Simulation summary

r2SCAN+rVV10 run on Zr3TiTe20 (Amm2) finished: theoretical band gap with SOC = 0.00 eV